Simulation summary

compound & case & method & interatomic distance d_O–C from the defect O, averaged over 2 adjacent C atoms [Å] \\
\hline
diamond (C) & Mg(C)–O(C) pair, charge -2, Cs symmetry & HSE06 at r²SCAN's lattice & 1.368 \\